Calculated properties

Formula	System	Method	Remark	Reaction energy for filling the oxygen vacancy with ½F2 (charge state 0 → +1, Fermi level at the CBM, negative if favorable) [eV]	Reaction energy for filling the oxygen vacancy with ½F2 (charge state +2 → +1, Fermi level at the CBM, negative if favorable) [eV]
fluorine substituting for oxygen in amorphous InGaZnO4	oxygen position formerly bound to gallium (1.86 Å), zinc (1.97 Å) and indium (2.21 Å)	HISS	a learned potential made the glass; not checked against measurements; one site in one model	-4.61	-5.36